Computed values

When NbPdSi (Pnma) is calculated with TM, the DOS within ~0.4 eV of E_F is 0.564 states/eV per atom.
We ran DFT-LDA on SrAu10Zn2 (P-1) and found that its DOS within ~0.4 eV of E_F is 0.282 states/eV per atom.
We ran rVV10 on Ti2NbMoSe8 (P1) and found that its DOS within ~0.4 eV of E_F is 0.573 states/eV per atom.
When a Ge-for-Si substitution in Ca2Pd3Si (R-3m) (25% Ge doping) is calculated with AM05, the DOS within ~0.4 eV of E_F is 0.370 states/eV per atom.
When La2Ir4InAs3 (P-4m2) is calculated with GGA-PBEsol, the DOS within ~0.4 eV of E_F is 0.501 states/eV per atom.
When a Hf-for-Zr substitution in Zr2PbO2 (I4/mmm) (25% Hf doping) is calculated with r2SCAN+rVV10, the DOS within ~0.4 eV of E_F is 0.408 states/eV per atom.
We ran mTASK on Te substituting for Sb in Sc2AsSb (R-3m) (1 in 7) and found that its DOS within ~0.4 eV of E_F is 0.146 states/eV per atom.
We ran vdW-DF2 on a neutral Cu vacancy (next to 4 Ag and 8 Cu) in Ag2Cu3 (P42/m) (30-atom cell) and found that its DOS within ~0.4 eV of E_F is 0.278 states/eV per atom.
We ran r²SCAN on a Cd-for-Mn substitution in AlB2-type manganese diboride (1 in every 8 substituted) and found that its DOS within ~0.4 eV of E_F is 0.220 states/eV per atom, its electron spin polarization in an energy window around E_F is -6.59 %, its net spin magnetic moment per cell is 4.368 μB and its maximum local spin moment is 3.439 μB.
We ran GGA-PBEsol on an Ag-for-Fe substitution (next to 8 Fe) in Fe9PtNi2 (P4/mmm) (1 in every 18 substituted) and found that its DOS within ~0.4 eV of E_F is 1.270 states/eV per atom, its electron spin polarization in an energy window around E_F is -22.34 % and its maximum local spin moment is 2.626 μB.
When a neutral Hf-on-Pd antisite in SrHfPd2 (P4/mmm) (calculated in a cell of 32 atoms) is calculated with AM05, the DOS within ~0.4 eV of E_F is 0.707 states/eV per atom.
When an Ag-for-Ti substitution in Hf2NbTi2C5 (R-3m) (1 in every 8 substituted) is calculated with GGA-PBEsol, the DOS within ~0.4 eV of E_F is 0.308 states/eV per atom.
When Y5RhAu4 (P4/mmm) is calculated with GGA-PBEsol, the DOS within ~0.4 eV of E_F is 0.676 states/eV per atom.
We ran HISS on La3Pd3Ag3Al5Ga (Cm) (small pair separation) and found that its DOS within ~0.4 eV of E_F is 0.507 states/eV per atom.
When a neutral Fe vacancy defect in Mg2FeCo3 (R-3m) (calculated in a cell of 24 atoms) is calculated with rev-vdW-DF2, the DOS within ~0.4 eV of E_F is 1.106 states/eV per atom, the electron spin polarization in an energy window around E_F is -51.02 %, the net spin magnetic moment per cell is 22.83 μB and the maximum local spin moment is 2.392 μB.
We ran r²SCAN on Y5Ni2Te (Fmmm) and found that its DOS within ~0.4 eV of E_F is 0.884 states/eV per atom.
We ran BEEF-vdW on an As-for-Sn substitution in Pd6SnBi2 (Cm) (1 in every 4 substituted) and found that its DOS within ~0.4 eV of E_F is 0.379 states/eV per atom.
We ran HSE on a Mn-for-Ru substitution in RuCo2NiAl4 (C2) (1 in every 4 substituted) and found that its DOS within ~0.4 eV of E_F is 0.251 states/eV per atom, its electron spin polarization in an energy window around E_F is 0.40 %, its net spin magnetic moment per cell is 11.5 μB and its maximum local spin moment is 3.724 μB.
When a neutral Ru vacancy in ZrRuAl (Cmcm) (36-atom cell) is calculated with r2SCAN-L, the DOS within ~0.4 eV of E_F is 0.628 states/eV per atom.
When a Pt-for-Au substitution in PdAu2In (P4/mmm) (1 in every 16 substituted) is calculated with HISS, the DOS within ~0.4 eV of E_F is 0.310 states/eV per atom.
When a Ga-for-Si substitution (6-fold site) in ZrNi6Si4 (P-6m2) (1 in every 12 substituted) is calculated with BEEF-vdW, the DOS within ~0.4 eV of E_F is 0.529 states/eV per atom.
When Zn substituting for Fe in FeRh4Si2 (R-3m) (1 in 4) is calculated with HSE, the DOS within ~0.4 eV of E_F is 0.222 states/eV per atom, the electron spin polarization in an energy window around E_F is -5.55 %, the net spin magnetic moment per cell is 13.87 μB and the maximum local spin moment is 3.616 μB.
We ran HSE on a neutral Sr vacancy defect in Ba8Sr2Ca (P-1) (calculated in a cell of 33 atoms) and found that its DOS within ~0.4 eV of E_F is 1.315 states/eV per atom.
When a Zr-for-Ti substitution (12-fold site) in Ti6Ga2P (P-62m) (1 in every 18 substituted) is calculated with GGA-PBEsol, the DOS within ~0.4 eV of E_F is 0.976 states/eV per atom.
We ran GGA-PBEsol on an Os-for-Co substitution in Ca2CoNiN2 (Pmmm) (1 in every 4 substituted) (remark: doubtful) and found that its DOS within ~0.4 eV of E_F is 0.538 states/eV per atom, its electron spin polarization in an energy window around E_F is -13.03 %, its net spin magnetic moment per cell is 0.316 μB and its maximum local spin moment is 0.887 μB.
We ran r²SCAN on a Ga-for-Mg substitution in MgCu2Zn4 (I4/mmm) (1 in every 4 substituted) and found that its DOS within ~0.4 eV of E_F is 0.297 states/eV per atom.
When Hf2S (dihafnium sulfide) (P63/mmc) is calculated with HSE, the DOS within ~0.4 eV of E_F is 0.361 states/eV per atom.
When a neutral Mg vacancy defect (site 1 of 3) in Mg5Ag6Al (C2/m) (calculated in a cell of 24 atoms) is calculated with r2SCAN+D3(BJ)-ATM, the DOS within ~0.4 eV of E_F is 0.257 states/eV per atom.
When a neutral Sr vacancy defect (next to 1 Au, 8 Sn and 5 Sr) in Sr5Au2Sn5 (C2/m) (calculated in a cell of 36 atoms) is calculated with GGA-PBEsol, the DOS within ~0.4 eV of E_F is 0.593 states/eV per atom.
We ran r2SCAN+SOC on Ca2Pt3PdSi4 (C222) and found that its DOS within ~0.4 eV of E_F is 0.398 states/eV per atom.
When Hf8C5N3 (R-3m) is calculated with MS-B86bl, the DOS within ~0.4 eV of E_F is 0.198 states/eV per atom.
We ran r2SCAN+D3(BJ)-ATM on a neutral N vacancy defect in Zr5N2 (P-1) (calculated in a cell of 28 atoms) and found that its DOS within ~0.4 eV of E_F is 0.695 states/eV per atom.